Within HSE06 on r2SCAN geometries, a Zn atom (bonded to 5 O; 3.81 Å from the defect) at an O vacancy holding one H (charge +1; as H on metal; the missing O was bonded to 2 In and 2 Ga; nearest metals Ga at 1.8 Å, In at 2.1 Å, Ga at 2.3 Å, In at 2.5 Å and In at 3.6 Å) in amorphous InGaZnO4 generated with a cooling rate of 270 K/ps (remark: such values missed their lab check; a learned potential made the glass) is found to have a ⁶⁷Zn quadrupole coupling constant (C_Q) of -10.5 MHz.